Computed values

Within rev-vdW-DF2, the band of the Si-O stretch of OH bonded to Si (mixed with the bend of OH bonded to Si; motion of the slab's own bonds; the higher in wavenumber of 2 such; 6 modes per cell) at the reacting site before the step O-HfCl3* + Me2NNH2 → O-HfCl2(NHNMe2)* + HCl (earlier: HfCl4 binds at O-H and loses Cl as HCl) on Q³ α-cristobalite SiO$_2$(101) surface (4.9 SiOH nm⁻²) (1.6 nm² supercell) (remark: such values missed their lab check in r2SCAN+rVV10) is found to have a harmonic wavenumber (intensity-weighted mean) of 918 cm-1.
Within LAK on r2SCAN geometries, an O atom (bonded to 3 Ga; 3.75 Å from the defect) at an O vacancy (charge +2; the missing O was bonded to 3 Ga; nearest metals Ga at 1.9 Å, Ga at 2.1 Å, Ga at 2.4 Å, Ga at 3.5 Å and Ga at 3.5 Å) in amorphous Ga$_2$O$_3$ (remark: such values missed their lab check; a learned potential made the glass) is found to have a quadrupole coupling C_Q of ¹⁷O of 5.13 MHz.
Within HSE06 ΔSCF on r2SCAN+rVV10 geometries, a C atom (bonded to 3 H and N; one of 4 alike) of intact adsorbed Mo(NtBu)2(NMe2)2 on OH-terminated amorphous Al$_2$O$_3$ (7.2 OH nm⁻²) (areal coverage of 0.45 per square nanometer) (remark: not checked against measurements; one small patch, and a learned potential made the glass; the surface is metastable, as it has a lower form; at best metastable, as a reacted form is lower; a bond of the surface opens) is found to have a core-level C 1s binding-energy shift (relative to C bonded to 3 H and N in gaseous Mo(NtBu)2(NMe2)2) of -0.05 eV.
interstitial hydrogen in amorphous indium gallium zinc oxide (In:Ga:Zn = 3:1:2) (168-atom supercell, sample 7) was studied in r2SCAN + transition-state theory (remark: a learned potential made the glass; not checked against measurements), where its ratio of the proton's diffusivity to the deuteron's (at 100 °C) equals 1.7 and its ratio of the proton's diffusivity to the deuteron's (at 200 °C) equals 1.7.
Within HSE06 on r2SCAN geometries, an O atom (bonded to 4 Zn; 3.16 Å from the defect) at an O vacancy (charge +2; the missing O was bonded to 1 In and 3 Zn; nearest metals Zn at 1.7 Å, Zn at 1.9 Å, Zn at 2.5 Å, In at 2.7 Å and Zn at 3.3 Å) in amorphous InZnO_x (In/Zn = 1/5) (remark: such values missed their lab check; a learned potential made the glass; includes a lasting rearrangement of the glass; the sign means little, as η is near 1) is found to have a quadrupole coupling C_Q of ¹⁷O of 3.13 MHz.
diamond (Fd-3m) with Si_C defects at a concentration of 2.8×10²¹ cm⁻³ (site fraction 1.56%) (periodic charge-neutral doping, pristine r2SCAN lattice constants, SOC not included) was studied in HSE06 on r2SCAN geometries (remark: not checked against measurements), where its dopant scattering potential for electrons (rms matrix element times cell volume, between states 0.88 Å⁻¹ apart and 0.00 eV from the band edge) equals 29 eV Å³.
BP (F-43m) with Mg on 3.12% of the B sites (1.3×10²¹ cm⁻³) (periodic array of neutral dopants, at the undoped r2SCAN lattice, no spin-orbit coupling) was studied in TASK on r2SCAN geometries (remark: not checked against measurements), where its Fermi level below the valence band edge (undoped host with as many holes in rigid bands) equals 0.405 eV and its density of states at the Fermi level (undoped host with as many holes in rigid bands) equals 5.2e+21 per eV per cm³.
An interstitial H atom adjacent to a Mg atom occupying a B lattice site in boron nitride (BN) [F-43m] (charge +1, spin 1/2, about Cs symmetry, nucleus: N with 3 B at 1.50 to 1.52 Å and 1 Mg at 1.83 Å, 2.99 Å from the atom with the most spin, mean of 2 alike) was studied in HSE06 (remark: probably depends on the cell's size), where its principal ¹⁴N hyperfine value (smallest in size) equals -1.35 MHz, its principal ¹⁴N hyperfine value (middle in size) equals -1.37 MHz, its principal ¹⁴N hyperfine value (largest in size) equals 7.92 MHz and its core-polarization part of the isotropic ¹⁴N hyperfine coupling equals -3.00 MHz.
Within ωB97M-V//ωB97X-D3(BJ), the gas-phase dissociation IrCp(vtms) → IrCp + SiMe3(vinyl) (vtms: vinyltrimethylsilane) (remark: not checked against measurements) is found to have a bond dissociation energy at 0 K of 3.38 eV.
Within r2SCAN with a full core hole, an O atom (neighbours Ga at 1.87 Å (which has 4 O), Zn at 2.06 Å (4 O), Ga at 2.18 Å (5 O), In at 2.23 Å (5 O)) in amorphous InGaZnO4 (cooled at 270 K/ps) (defect-free, quenched sample 5, 1 eV broadening, energy scale calibrated to ZnO's measured peak) (remark: not checked against measurements; a learned potential made the glass) is found to have a peak cross-section of the O K-edge absorption (1st of 2 peaks) of 1.28 Mb and a peak cross-section of the O K-edge absorption (2nd of 2 peaks) of 0.76 Mb.
Within HSE06 on r2SCAN+rVV10 geometries, 1L In$_2$S$_2$Se (α-In$_2$Se$_3$ prototype, bottom→top S-In-Se-In-S) (octahedral-metal form with centred middle anion (AbCaB), at the polar phase's lattice) (remark: not checked against measurements) is found to have an energy relative to the polar form of 60.21 meV per 5-atom cell.
P42/nmc tetragonal HfO$_2$, Lu on 6.25% of cation sites, compensating O vacancies on 1.56% of O sites (epitaxial constraint: polar phase (001), biaxial strain -2%, orientation of lowest energy for this phase, 1 SQS, Hf$_{30}$Lu$_2$O$_{63}$) was studied in r2SCAN+rVV10 (remark: this method missed its lab check), where its mean static permittivity (at fixed strain) equals 38.3, its static permittivity normal to the film (at fixed strain, with its fourfold axis in the film's plane) equals 50.3, its lowest principal static permittivity (at fixed strain) equals 19.2, its middle principal static permittivity (at fixed strain) equals 41.3 and its highest principal static permittivity (at fixed strain) equals 54.5.
Within rev-vdW-DF2, the reaction CH3CHCH3* → CH3CHCH2* + H* on Si/Ti-terminated C54-TiSi2(131) (axes a < b < c) is found to have a C-H distance in the transition state (breaking bond) of 1.69 Å, a magnitude of the transition state's imaginary frequency (rigid slab) of 516 cm-1, a net Bader charge on the adsorbate in the transition state of -0.58 e and a zero-point correction to the forward barrier of -0.15 eV.
the gas-phase protolysis Ru(CH3)Cp(CO)2 + HCOOH → Ru(HCOO)(CH3)(CO)2 + CpH was studied in ωB97M-V//ωB97X-D3(BJ) (ωB97X-V for some structures), where its Eckart tunneling factor at the highest transition state (100 °C) equals 1.2, its Eckart tunneling factor at the highest transition state (200 °C) equals 1.1, its Eckart tunneling factor at the highest transition state (300 °C) equals 1.1 and its Eckart tunneling factor at the highest transition state (400 °C) equals 1.
An O atom (bonded to 3 Ga at 1.85 to 1.89 Å) (the 2nd highest in coupling of 3 such) in amorphous Ga-Zn oxide (Ga:Zn = 5:1) (defect-free, quenched sample 6) was studied in r2SCAN (remark: such values missed their lab check; a learned potential made the glass), where its quadrupole coupling C_Q of ¹⁷O equals 5.34 MHz and its field-gradient asymmetry η equals 0.36.
Y on a Hf site at the (100) twin boundary of monoclinic HfO$_2$ (q = -1, boundary area per solute 1.10 nm²) was studied in PBEsol (remark: not checked against measurements; no finite-size charge correction), where its segregation energy from a substitutional site in bulk HfO2 (negative if bound) (most stable site) equals -0.05 eV.